Simulation summary

Calculations on HfO2 in the tetragonal P42/nmc structure with Eu replacing 18.8% of the cations, charge-balanced by vacancies on 4.69% of the O sites (fully relaxed Hf26Eu6O61 supercell, one special quasi-random structure) with r2SCAN+rVV10 (remark: the tetragonal cell is distorted, and is tetragonal only on average; nearer to cubic than to tetragonal) yield a mean Bader charge of Eu of 2.23 e, a mean Bader charge of Hf of 2.72 e and a mean Bader charge of O of -1.38 e.